HSE06 hybrid DFT gives Sr substituting for La in LaYbS3 [Cmcm] (1 in 6) (remark: doubtful: it includes the strain energy of another functional's geometry) an energy of substitution of 2.9 eV.
MS-PBEl predicts that antimony-site selenium (next to 3 Al and 1 Ga) in AlGa6As5Sb2 [P1, #1] (1 in every 6 substituted) (remark: doubtful: it includes the strain energy of another functional's geometry) has an energy of substitution of -0.8 eV.
r2SCAN meta-GGA predicts that O substituting for N (next to 2 Nb, 1 Ti and 3 W) in TiNbW2N4 [Amm2] (1 in 12) has an energy of substitution of -0.1 eV.
GGA-PBEsol gives zinc-site copper in Zn2Ni7Ca3 [C2/m, #12] (1 in every 6 substituted) an energy of substitution of 0.4 eV.